r²SCAN+rVV10 run on CdHgMg2Se4 in I-42m finished: ρ_calc = 5.16 g/cc, E_compound − E_competing phases = 23 meV per atom, E_coh = 3.01 eV per atom